Computed values

PBEsol predicts that a (010) slab of orthorhombic IrF$_{4}$ (Fdd2, orthorhombic) (14.3 Å thick film) has an electron affinity (EA) of 7.2 eV.
r2SCAN gives the (110) surface of CoVO4 (Cmcm) (13.5 Å film) an electron affinity (EA) of 5.2 eV.